DFT results

Cr2ZnGa (I4/mmm) was studied in r2SCAN meta-GGA (remark: doubtful: it includes the strain energy of another functional's geometry), where its enthalpy of formation equals 0.13 eV atom⁻¹.